crystal	symmetry	case	functional	remark	result	measured
PbCdSSe (11-20)	R3m	8.2 Å thick	HSE03	-	ionization energy 5.2 eV	-
Si₃Ge₅	Amm2	-	GFN1-xTB (tight binding)	-	atomic volume 23 Å³/atom	-
PdBiSb (010)	P-1	10.9 Å thick	GGA-PBE	-	surface energy σ 0.4 J m⁻²	-
HfTaSi	Fmmm	tungsten on the tantalum site, 1 of 12 replaced	GGA-PBE	-	a-axis length 5.149 Å; b 8.795 Å; unit-cell parameter c 9.116 Å; average distance from the impurity site to the 15 nearest atoms 3.077 Å; per-atom volume change ΔV/V_0 -0.500 %	-
2H-WTe2	P63/mmc	sheet, 2 layers	GGA-PBE	-	theoretical electronic band gap 1.0 eV	WTe2 (1T', 6-layer polytype): band gap = 0.06 eV (quantum spin Hall monolayer on bilayer graphene/6H-SiC, ARPES)
Al₃InAs₂Sb₂	Fmm2	-	DFT-LDA	-	CBM effective mass 0.09 m_0	-
MgZn₄SSe₄ (11-20)	R3m	8.0 Å thick	vdW-DF-C09	-	electron affinity (EA) 3.6 eV	-
Be₃Mn (111)	Pm-3m	9.3 Å thick	DFT-LDA	doubtful	work function 5.4 eV	-
In₂PAs	P3m1	neutral vacancy on the indium sublattice (next to 1 As and 3 P), 36-atom cell, μ_i = μ_i(pure element)	PET-OMat-S+D3(BJ) (machine-learned potential)	-	formation energy E_f 3.7 eV	-
FeSe	P4/nmm	sheet, 1 layer	DFT-LDA	doubtful	cleavage energy 0.4 J m⁻²	-
Ti₂Ag (110)	I4/mmm	16.1 Å thick	GGA-PBE	doubtful: it includes the strain energy of another functional's geometry	surface energy σ 1.8 J m⁻²	-
Si₄GeC₃	Cmm2	bismuth on the germanium site, biaxially strained by -3% in the ordered crystal's own (110) plane, 1 out of 4	GGA-PBE	-	a-axis length 6.442 Å; b 6.843 Å; unit-cell parameter c 4.555 Å; average distance from the impurity site to the 4 nearest atoms 2.398 Å; per-atom volume change ΔV/V_0 1.350 %	-